Within PBEsol, MgBeHg8S4Se6 (C2) (remark: doubtful: it relaxed to a cell whose proportions differ from the given one's by over 8%) is found to have an enthalpy of formation of -0.3 eV per atom.